First-principles data

compound	space group	system	theory	remark	result
PdNiGe(100)	#129	9.1 Å thick film	PBE	-	mean distance to the nearest neighbour 2.410 Å; distance between the film's outermost nuclei 7.366 Å; shortest distance between two atoms 2.349 Å
Ni5Li4Ga(110)	#83	17.5 Å thick film	PBE	-	mean distance to the nearest neighbour 2.451 Å; distance between the film's outermost nuclei 17.52 Å; shortest distance between two atoms 2.379 Å
WTiO4(100)	#119	5.9 Å thick film	PBE	-	mean distance to the nearest neighbour 1.865 Å; distance between the film's outermost nuclei 5.955 Å; shortest distance between two atoms 1.704 Å
cotunnite (PbCl2)	-	(010)-oriented surface, 9.0 Å thick film	PBEsol	-	mean distance to the nearest neighbour 2.762 Å; distance between the film's outermost nuclei 7.825 Å; shortest distance between two atoms 2.708 Å
Ca2PbO4(010)	#55	14.9 Å thick film	PBE	-	mean distance to the nearest neighbour 2.232 Å; distance between the film's outermost nuclei 13.67 Å; shortest distance between two atoms 2.148 Å
R-MnO2(001)	-	9.2 Å thick film	PBEsol	not the ground state	mean distance to the nearest neighbour 1.854 Å; distance between the film's outermost nuclei 8.798 Å; shortest distance between two atoms 1.772 Å
TiVGe2Si2(100)	#5	6.3 Å thick film	PBEsol	-	mean distance to the nearest neighbour 2.509 Å; distance between the film's outermost nuclei 4.519 Å; shortest distance between two atoms 2.408 Å
KHg2(110)	#74	10.8 Å thick film	r2SCAN	-	mean distance to the nearest neighbour 3.211 Å; distance between the film's outermost nuclei 10.08 Å; shortest distance between two atoms 3.035 Å
L10 NiPt	P4/mmm	(110) surface, 3.8 Å film	PBEsol	-	mean distance to the nearest neighbour 2.516 Å; distance between the film's outermost nuclei 1.849 Å; shortest distance between two atoms 2.516 Å
PtAl(110)	#123	18.1 Å thick film	PBEsol	-	mean distance to the nearest neighbour 2.623 Å; distance between the film's outermost nuclei 15.81 Å; shortest distance between two atoms 2.532 Å
hexagonal CdSe(10-10)	-	14.9 Å thick film	PBEsol	-	mean distance to the nearest neighbour 2.601 Å; distance between the film's outermost nuclei 12.94 Å; shortest distance between two atoms 2.524 Å
In4AlP4As(11-20)	#160	6.2 Å thick film	PBEsol	-	mean distance to the nearest neighbour 2.484 Å; distance between the film's outermost nuclei 4.872 Å; shortest distance between two atoms 2.321 Å
TiS(10-10)	#194	11.1 Å thick film	PBEsol	-	mean distance to the nearest neighbour 2.395 Å; distance between the film's outermost nuclei 10.29 Å; shortest distance between two atoms 2.321 Å
PtNiAl2	Pmn21	(100) surface, 4.1 Å film	PBE	-	mean distance to the nearest neighbour 2.488 Å; distance between the film's outermost nuclei 2.119 Å; shortest distance between two atoms 2.447 Å
Cu	-	(0001) surface slab, ≈8 Å thick, Cu → Ru substitution at the outermost Cu sites	PBEsol	-	mean distance to the nearest neighbour 2.523 Å; height between the outermost atoms 6.425 Å; distance from a replaced site to the nearest atom of the rest of the film 2.612 Å
Cu2SnS3	Cc	(010) surface, 5.7 Å film	PBEsol	-	mean distance to the nearest neighbour 2.276 Å; distance between the film's outermost nuclei 4.194 Å; shortest distance between two atoms 2.228 Å
NbMoS4	#8	free-standing 2D crystal, 3 ML	PBE+D3(BJ)	-	mean distance to the nearest neighbour 2.418 Å; height between the outermost atoms 14.89 Å; mean spacing of the layers 5.871 Å
cubic ZrOS(001)	-	5.7 Å thick film	PBEsol	-	mean distance to the nearest neighbour 2.112 Å; distance between the film's outermost nuclei 4.307 Å; shortest distance between two atoms 1.903 Å
Ga6P3Sb2As	C2	(100) surface, 18.4 Å film	r2SCAN	-	mean distance to the nearest neighbour 2.418 Å; distance between the film's outermost nuclei 16.98 Å; shortest distance between two atoms 2.326 Å
hcp Zn	P63/mmc	(10-10) surface, 6.8 Å film	PBE	-	mean distance to the nearest neighbour 2.626 Å; distance between the film's outermost nuclei 4.883 Å; shortest distance between two atoms 2.626 Å
MnP-type ZrTe(001)	#62	3.5 Å thick film	PBE	-	mean distance to the nearest neighbour 2.944 Å; distance between the film's outermost nuclei 2.535 Å; shortest distance between two atoms 2.944 Å
NiFe(10-10)	#166	4.3 Å thick film	PBEsol	-	mean distance to the nearest neighbour 2.374 Å; distance between the film's outermost nuclei 3.301 Å; shortest distance between two atoms 2.329 Å
NbBiCl	#156	free-standing 2D crystal, 2 ML	PBE+D3(BJ)	-	mean distance to the nearest neighbour 2.700 Å; height between the outermost atoms 11.65 Å; mean spacing of the layers 7.538 Å
Ga-I(010)	-	3.9 Å thick film	PBE	-	mean distance to the nearest neighbour 2.699 Å; distance between the film's outermost nuclei 1.409 Å; shortest distance between two atoms 2.699 Å
Sn4Ge3(001)	#12	18.4 Å thick film	PBEsol	-	mean distance to the nearest neighbour 2.845 Å; distance between the film's outermost nuclei 15.97 Å; shortest distance between two atoms 2.703 Å
CsYHgSe3(110)	#63	8.1 Å thick film	r2SCAN	-	mean distance to the nearest neighbour 2.806 Å; distance between the film's outermost nuclei 7.675 Å; shortest distance between two atoms 2.466 Å
NbSiC2	P63mc	(10-10) surface, 5.5 Å film	LDA	-	mean distance to the nearest neighbour 1.870 Å; distance between the film's outermost nuclei 5.101 Å; shortest distance between two atoms 1.804 Å
TaMo2	Fmmm	(100) surface, 9.5 Å film	PBEsol	-	mean distance to the nearest neighbour 2.635 Å; distance between the film's outermost nuclei 7.881 Å; shortest distance between two atoms 2.582 Å
ScCo2Si2	I4/mmm	(100) surface, 3.7 Å film	PBEsol	-	mean distance to the nearest neighbour 2.293 Å; distance between the film's outermost nuclei 2.614 Å; shortest distance between two atoms 2.238 Å
Mg2Cd3Te5(11-20)	#160	6.9 Å thick film	PBEsol	-	mean distance to the nearest neighbour 2.757 Å; distance between the film's outermost nuclei 4.997 Å; shortest distance between two atoms 2.732 Å
PtCu2	P21/m	(010) surface, 4.1 Å film	r2SCAN	-	mean distance to the nearest neighbour 2.519 Å; distance between the film's outermost nuclei 2.619 Å; shortest distance between two atoms 2.467 Å
TaNbN2	Imm2	(100) surface, 4.4 Å film	PBEsol	-	mean distance to the nearest neighbour 2.091 Å; distance between the film's outermost nuclei 2.804 Å; shortest distance between two atoms 2.031 Å